Computed values

| Crystal | Space group | System | Method | Remark | Result |
|---|---|---|---|---|---|
| amorphous In$_{2}$O$_{3}$ (a-In$_{2}$O$_{3}$) | - | O atom (bonded to 3 In at 2.05 to 2.15 Å), quenched sample no. 1, free of defects | r²SCAN with semicore states | such values missed their lab check; a learned potential made the glass | quadrupole coupling C_Q of ¹⁷O 5.20 MHz |
| Ru(PF$_{3}$)$_{5}$* dissociation into Ru(PF$_{3}$)$_{4}$* and PF$_{3}$* on I-precovered Ru(0001) (2.5 I/nm²) | - | 1.59 nm² surface supercell | harmonic transition-state theory on RPBE//rev-vdW-DF2 | the layer has a lower arrangement that the search missed; the search may have missed a lower arrangement of the layer; the saddle is mainly another motion than the bond's breaking; may be too fast, as any rise to the separated fragments isn't counted; a reactant or product has no intact minimum; further bonds break past the saddle; the reactant is unbound in this method, so this means little | log10 of the forward rate constant in s⁻¹ (200 °C) -6.7; log10 of the forward rate constant in s⁻¹ (300 °C) -3.6; log10 of the forward rate constant in s⁻¹ (400 °C) -1.3 |
| MoO2Br2 adsorbed on Mo(110) precovered with 6.2 O per nm² | - | 1.12 nm² cell | rev-vdW-DF2 | the layer rearranges into a higher form than its reference, and a lower one may exist; it may split as it lands | shortest bond from adsorbate Mo to surface Mo 2.51 Å; shortest bond from adsorbate Br to surface Mo 2.71 Å; shortest bond from adsorbate O to surface Mo 2.07 Å; longest Mo-Br bond length within the adsorbate 2.66 Å; longest Mo-O bond length within the adsorbate 2.11 Å |
| gaseous LaCl3(OH2) | - | name: aquatrichlorolanthanum | ωB97X-D3(BJ) | - | zero-point energy 0.743 eV; lowest harmonic wavenumber 19 cm-1; highest harmonic wavenumber 3890 cm-1 |
| amorphous oxide of In and Zn in the atomic ratio 2:1 | - | In atom (neighbours O at 2.05, 2.15, 2.17 and 2.24 Å; H at 1.92 Å; nearest metal In at 3.11 Å; 1.92 Å from the defect) at an O vacancy holding one H (charge -1; as H on metal; the missing O was bonded to 3 In; nearest metals In at 2.0 Å, In at 2.0 Å, In at 2.2 Å, In at 3.3 Å and In at 3.8 Å) | r²SCAN ΔSCF | not checked against measurements; a learned potential made the glass; the structure isn't a minimum in HSE06; it may ionize in a larger cell; metals trap two of the electrons, and in HSE06 such forms are almost never as stable as charge +1; includes a lasting rearrangement of the glass; without the cell's charged background, about 0.2 eV higher per unit of positive charge | core-level In 3d binding-energy shift (relative to its element's mean in the defect-free film) 0.06 eV |
| amorphous WO3 with 4.1 OH per nm² (a model of tungsten's native oxide) | - | reaction [C2H3O2]* + HfCl4 → Cl* + [C2H3O2]HfCl3 at a full inhibitor layer of acetic acid (bound by AcOH + OH* → C2H3O2* + H2O; 3.4 per nm²), 1.46 nm² cell | rev-vdW-DF2//r²SCAN+rVV10 | not checked against measurements; an unconfirmed saddle; one patch of a glass that a learned potential made | transition-state energy (relative to the separated reactants) 0.89 eV; activation barrier (from the adsorbed state) 2.03 eV |
| amorphous In-Ga-Zn-O (In:Ga:Zn = 3:1:2) | - | In atom (bonded to 6 O; 3.82 Å from the defect) at interstitial H (charge -1; as H on metal; nearest metals Ga at 1.8 Å, In at 1.8 Å, Zn at 2.9 Å, In at 3.0 Å and In at 3.3 Å) | HSE06 on r²SCAN geometries | such values missed their lab check, which had only other elements; a learned potential made the glass; usually not the lowest form at this charge | quadrupole coupling C_Q of ¹¹⁵In 191 MHz |
| the aqueous cleavage of the Si-C bond of Si(NH2)3-CH2SiH3 (a cluster model of SiCN) by HF | - | 3 further explicit waters, etchant at 1 mol/L, associative path | ωB97M-V/SMD//B3LYP-D4 | this method missed its lab check; probably overstates the barrier, as another protonated group would leave first | Gibbs energy barrier at 25 °C (largest rise from the reactants or any minimum reached first, even off the path) 124.0 kJ/mol; log10 of the Eyring rate per bond in s⁻¹ (25 °C, 1 mol/L of etchant) -8.9; log10 of the second-order Eyring rate constant per bond in L mol⁻¹ s⁻¹ (25 °C, dilute limit) 0.2 |
| near-surface diffusion of N away from the bulk in Al/Sc-terminated Al$_{3}$Sc(111) | - | 1.1 N atoms/nm², from the lowest-energy site at a depth of 2.15–4.3 Å to the lowest-energy site within 2.15 Å below the surface | r²SCAN+rVV10 + harmonic transition-state theory on rescaled rev-vdW-DF2 geometries and vibrations | not checked against measurements | log10 of the rate constant in s⁻¹ (200 °C) 0.5; log10 of the rate constant in s⁻¹ (300 °C) 2.7; log10 of the rate constant in s⁻¹ (400 °C) 4.2 |
| polar orthorhombic (Pca21) HfO$_{2}$ with Ce on 6.25% of the cation sites | - | Hf$_{30}$Ce$_{2}$O$_{64}$ SQS (one configuration), (111) film strained biaxially by -2%, collective polarization reversal with role reversal of polar and spacer layers | HSE06 on r²SCAN+rVV10 geometries | - | computed band gap (at the transition state) 4.20 eV |
| zinc-blende gallium arsenide | - | point defect Zr$_{Ga}$, charge +1, atom: As with 4 Ga at 2.45 to 2.46 Å, 4.7 Å from the defect | PBEsol ΔSCF on r²SCAN geometries | such values missed their lab check; one k-point can split like atoms by about 0.3 eV | core-level As 3d binding-energy shift (relative to the perfect crystal) 0.20 eV |
| aluminum | #225 | free-standing 2.3 nm thick (111) film, [1$\bar{2}$1] transport, 10 ML slab, 300 K | PBEsol on rescaled r²SCAN geometries | not checked against measurements | ballistic conductance per width (Fermi level shifted by -0.2 eV) 36.3 G₀/nm; ballistic conductance per width (Fermi level shifted by -0.1 eV) 37.1 G₀/nm; ballistic conductance per width (Fermi level shifted by +0.1 eV) 35.6 G₀/nm; ballistic conductance per width (Fermi level shifted by +0.2 eV) 38.1 G₀/nm |
| isolated neutral Ag–Lu atom pair | - | lowest potential curve found, separated-atom asymptote set to zero | scalar-relativistic LDA | not checked against measurements | interaction energy (0.4 Å apart) 7506.6 eV; interaction energy (0.45 Å apart) 5201.1 eV; interaction energy (0.5 Å apart) 3648.9 eV; interaction energy (0.6 Å apart) 1939.7 eV; interaction energy (0.7 Å apart) 1100.3 eV; interaction energy (0.8 Å apart) 638.0 eV |
| EtOH adsorbed on α-cristobalite SiO2(101) with 4.9 single silanols per nm² | - | coverage 0.61 per nm², intact | CCSD(T)-corrected RPA+rSE//r²SCAN+rVV10 | this method missed its lab check | adsorption energy (negative if bound) -0.81 eV |
| electron-attachment-induced fragmentation of vapor-phase BHF$_{2}$ into BHF⁻ and neutral F | - | - | PBE0-D3(BJ)//ωB97X-D3(BJ) | not checked against measurements | thermochemical threshold energy at 0 K 7.05 eV |
| beta-silicon nitride | - | (C$_{Si}$ + C$_{Si}$) complex, charge +1, spin 1/2, about Cs symmetry, nucleus: Si with 4 N at 1.72 to 1.76 Å, 3.11 Å from the atom with the most spin, mean of 2 alike | HSE06 | - | net spin on the atom (in its Voronoi cell) -0.001 electrons |